Calculated properties

PBE+D3 run on trigonal SnSi7C8 (P3m1) finished: average electron effective mass = 0.39 m0
r²SCAN+rVV10 run on tetragonal HfSn3O8 (I-42m) finished: average electron effective mass = 0.25 m0
r2SCAN run on monoclinic HfNbNO3 (P21), biaxial ε∥ = -1.5%, (001) plane (remark: doubtful) finished: average electron effective mass = 2.24 m0
PBE run on tetragonal InAlP2 (P-4m2) finished: average electron effective mass = 0.15 m0
LDA run on MgSO4 (Cmcm), -2.25% uniaxial strain along [010], other dimensions held finished: average electron effective mass = 0.50 m0
r2SCAN run on rocksalt MgO finished: average electron effective mass = 0.37 m0
r²SCAN+rVV10 run on CuTaO3 (Cmcm) (remark: doubtful: it relaxed to a cell whose proportions differ from the given one's by over 8%) finished: average electron effective mass = 1.66 m0
LDA run on orthorhombic PbCd2SeTe2 (Imm2) finished: average electron effective mass = 0.30 m0